First-principles data

Formula  Case  Method  Remark  Result
substitutional B at a site 4.4 Å below the Mo(110) surface  -  rev-vdW-DF2  this method missed its lab check on pure metals  substitutional impurity formation energy (μ_B set by gaseous BH3 minus 3/2 H2, μ_Mo by bulk solid Mo) 0.78 eV
substitutional F at the Mo site 2.3 Å below the Mo/Si-terminated (110) surface of tetragonal MoSi2  F relaxes off the site  rev-vdW-DF2  this method missed its lab check on pure metals  substitution energy of F for Mo (F referenced to gas-phase HF minus ½ H2, Mo to solid Mo) 3.90 eV; energy of the impurity at this site relative to the same kind of site 4.6 Å deep (negative means more stable here) -0.38 eV